Q: What does transition-state theory on HSE06-D3(BJ)//r²SCAN+rVV10 with a ωB97M-V cluster correction give for the reaction Mg-O-H* + Ti(OMe)4 → Mg-O-Ti(OMe)3* + MeOH (next cycle's ligand exchange; following O-H* + MgCp2 → O-Mg(C5H5)* + CpH and then O-Mg(C5H5)* + H2O → O-Mg(OH)* + CpH; the grafted Mg is bonded to two O and one OH of the surface) on (101) surface of α-cristobalite SiO2 with 4.9 Q³ silanols per nm² (1.63 nm² cell) (remark: r2SCAN+rVV10 missed its lab check on barriers; the products lie above the transition state; the starting surface has a lower form)?
A: The log10 of the rate constant of crossing the barrier in s⁻¹ (from the adsorbed state, 100 °C) is 1.4, the log10 of the rate constant of crossing the barrier in s⁻¹ (from the adsorbed state, 200 °C) is 3.8, the log10 of the rate constant of crossing the barrier in s⁻¹ (from the adsorbed state, 300 °C) is 5.3 and the log10 of the rate constant of crossing the barrier in s⁻¹ (from the adsorbed state, 400 °C) is 6.4.